DFT results

Formula & Symmetry & Case & Functional & κ_lat (a axis) [W m⁻¹ K⁻¹] & Phonon thermal conductivity along b [W m⁻¹ K⁻¹] & κph ∥ c [W m⁻¹ K⁻¹] \\
\hline
La4Ni3O8 & I4/mmm & at 600 K & r2SCAN+U & 3.2 & 3.2 & 1.7 \\
GeRuTe & P2_1/c & at T = 300 K & DFT (r2SCAN) & 11 & 15 & 13 \\